Calculated properties

LDA (VWN) gives Ba2SrCaAu (P4/mmm) a computed energy band gap of 0.00 eV.

PBEsol gives Pd2PtAg (P4/mmm) a density of states N(E) averaged over approximately E_F ± 0.2 eV of 1.458 states/eV per atom, a mean magnitude of the group velocity on the Fermi surface of 2.556 10⁵ m/s, a G_H of 58.46 GPa, a Young's modulus (Voigt–Reuss–Hill average) of 159.4 GPa, an elastic stiffness c11 of 314.5 GPa and an elastic stiffness c12 of 109.2 GPa.

r2SCAN predicts that wurtzite InP (P63mc) (-1.6% uniaxial strain along [11-20]) has a lowest optical-branch frequency at the BZ center (negative for an imaginary mode) of 53.09 cm-1.

PBEsol gives rhombohedral YZrAs2 (R-3m) a volume of 21.5 A^3/atom.

r2SCAN predicts that trigonal GeSi2 (P-3m1) (at p = 1.5 GPa) has a relative volume variation of -1.611 %.

SCAN+rVV10 predicts that trigonal Sc3GaAl2N6 (P3m1) has a m_e* of 1.14 m₀.

r2SCAN gives monoclinic BeAg2SnTe2Se2 (C2) a direction-averaged hole mass m_h (harmonic mean) of 0.240 m₀, a highest zone-center phonon frequency of the computed cell of 459.7 cm-1 and an E_mix (ref. BeAg2SnSe4 and BeAg2SnTe4, both I-4) of 12.69 meV per atom.

MACE-MPA-0 (machine-learned potential) gives tetragonal Sc2ZnSi2 (P4/mbm) a lowest optical-branch frequency at the BZ center (negative for an imaginary mode) of 81.63 cm-1.

PET-OMAD-S (machine-learned potential) predicts that monoclinic ordered Cd0.25Zn0.75S0.75Te0.25 (Cm) (+3% [100] uniaxial strain, lateral dimensions fixed) has a ΔE vs. the undeformed cell of 6.412 meV per atom and a uniaxial tensile stress (negative in compression) of 2.960 GPa.

PBEsol gives rhombohedral Rb2AuI (R3m) a volume of 44.6 A^3/atom.

HSE06 predicts that CdZn3SSe3 (P3m1) has a lowest optical-branch frequency at the BZ center (negative for an imaginary mode) of 35.84 cm-1.

HSE06 predicts that orthorhombic Zr3C (Immm) (using the Ti3C cell parameters) has a computed energy band gap of 0.00 eV.

GFN1-xTB (tight binding) predicts that tetragonal Pb4SnTe5 (I4/mmm) has a bulk modulus B of 97 GPa.

HSE06 predicts that orthorhombic VMoPtNi (Pmmm) has a volume of 13.3 A^3/atom.

HSE06 gives tetragonal KAlSiO4 (I-4) ((110) in-plane biaxial strain of +3.6%, no out-of-plane cell relaxation) a computed direct gap E_g,dir of 5.997 eV.

PET-OMAD-S (machine-learned potential) gives orthorhombic LaCu4Ga (Cmmm) a ΔE_f of -0.22 eV per atom.

LAK gives hexagonal ScTi2B6 (P6/mmm) (using the ScV2B6 cell parameters) a density of states N(E) averaged over approximately E_F ± 0.2 eV of 0.167 states/eV per atom.

r2SCAN predicts that trigonal ordered AlAs0.5Sb0.5 (P3m1) (under biaxial strain of -0.5% in the (0001) plane) has a cell parameter a of 4.159 angstrom, a lattice parameter c of 6.917 angstrom, a density of 4.017 g/cc, an average nearest-neighbor distance of 2.517 angstrom, a smallest first-neighbour distance of aluminum of 2.471 angstrom and a largest Al–ligand distance in the first coordination shell of 2.672 angstrom.

HSE06 gives trigonal Ac2O3 (P-3m1) (at p = 16 GPa) a lowest optical-branch frequency at the BZ center (negative for an imaginary mode) of 96.10 cm-1.

PET-MAD-S 1.6 (machine-learned potential) gives orthorhombic MoWB (Cmcm) a lowest optical-branch frequency at the BZ center (negative for an imaginary mode) of 122.4 cm-1.

mBJ predicts that rhombohedral NaLi2MoF6 (R-3) (-3% [0001] uniaxial strain) has a magnetization M of 0.30 μ_B/atom.

SCAN+rVV10 predicts that triclinic ordered HgSe0.5S0.5 (P1) has a direction-averaged hole mass m_h (harmonic mean) of 1.047 m₀ and an E_mix (ref. HgSe and HgS, both P3221) of 4.766 meV per atom.

rSCAN gives rhombohedral LaFClI (R3m) ((0001) in-plane biaxial strain of +1.5%, no out-of-plane cell relaxation) a computed direct gap E_g,dir of 3.440 eV.

r2SCAN gives hexagonal Hf2CSb (P63/mmc) a density of states N(E) averaged over approximately E_F ± 0.2 eV of 0.442 states/eV per atom.